First-principles data

NiTe₆O₁₃ (space group R3̄, no. 148) | r2SCAN+U | 3d orbital population per Ni atom (occupied states) 8.2 | band center ε_3d − E_VBM of occupied Ni states -2.65 eV | 5s orbital population per Te atom (occupied states) 1.4 | band center ε_5s − E_VBM of occupied Te states -8.27 eV | 5p orbital population per Te atom (occupied states) 1.9 | band center ε_5p − E_VBM of occupied Te states -4.49 eV
RuTh₂B₁₀ (space group Pbam, no. 55) | r2SCAN | 2p orbital population per B atom (occupied states) 2.4 | band center ε_2p − E_F of occupied B states -5.24 eV